First-principles data

Calculations on monoclinic CoBiAs (space group No. 14) with DFT-r2SCAN yield a shortest Co–As bond length of 2.32 Å and a shortest Co–Bi bond length of 2.67 Å.
With DFT-r2SCAN, we obtain for tetragonal FeNi2Pt6 (space group No. 136) a shortest Fe–Pt bond length of 2.61 Å and a shortest Ni–Pt bond length of 2.62 Å.
Calculations on rhombohedral BaAgGa2 (space group No. 166) with DFT-r2SCAN yield a shortest Ag–Ga bond length of 2.67 Å and a shortest Ba–Ga bond length of 3.48 Å.
Calculations on monoclinic Ce3Th3O11 (space group No. 6) with r²SCAN+U yield a shortest Ce–O bond length of 2.26 Å and a shortest Th–O bond length of 2.37 Å.